First-principles data

| Compound | Symmetry | Case | Functional | Remark | Result |
|---|---|---|---|---|---|
| ordered Hf0.5Zr0.5O2 | P-1, no. 2 | Hf-on-Zr antisite, in the growth that favours it most | r2SCAN with HSE06 band edges | further charges may be stable | formation energy with Fermi level in mid gap 0.00 eV |
| Ni7Pt2Cu | P-1, no. 2 | - | r2SCAN + SOC | - | magnetic anisotropy constant 5.62 MJ/m³; magnetic anisotropy energy 0.59 meV per magnetic atom; magnetic anisotropy field 24 T; magnetic hardness parameter 4.52; bound on the energy product 69 kJ/m³ |
| TaRh2Ir8 | C2/m, no. 12 | - | r2SCAN meta-GGA | - | field gradient's asymmetry (Ta) 0.05; field gradient's asymmetry (Rh) 0.46 |
| SrHf4(AsO4)6 | R-3, no. 148 | at 300 K | r2SCAN meta-GGA | - | frequency below which heat is carried in 100 nm grains (50%) 50 cm-1; frequency below which heat is carried in 100 nm grains (90%) 211 cm-1 |